crystal, symmetry, system, functional, strain energy E_s [meV atom⁻¹], mean in-plane stress σ_∥ (positive = tensile) [GPa]
ZnSiO₃, R32, +2% (0001) biaxial strain, DFT (PBE), 10.37, 9.147